Simulation summary

- Pb2InI5 in I4/mcm, No. 140: hybrid DFT (HSE06) computed bandgap 2.41 eV
- PbHfF8 in Amm2, No. 38: hybrid DFT (HSE06) computed bandgap 3.66 eV